Simulation summary

cubic titanium nitride (TiN) (space group Fm-3m), vacancy-mediated Sb diffusion, on Ti's site, paired with a vacancy of Ti by r2SCAN → q_Bader(Sb) at the transition state 2.26 e, transition-state antimony magnetic moment 0 μ_B, relaxation volume at the saddle point 11.3 Å^3, closest Sb-N contact in the saddle-point configuration 2.06 angstrom
hexagonal Ti3SiC2 (space group P6_3/mmc), migration of the Sb interstitial by r2SCAN → q_Bader(Sb) at the transition state -0.77 e, transition-state antimony magnetic moment 0 μ_B, relaxation volume at the saddle point 19.9 Å^3, closest Sb-Ti contact in the saddle-point configuration 2.58 angstrom, closest Sb-Si contact in the saddle-point configuration 2.66 angstrom, closest Sb-C contact in the saddle-point configuration 3.23 angstrom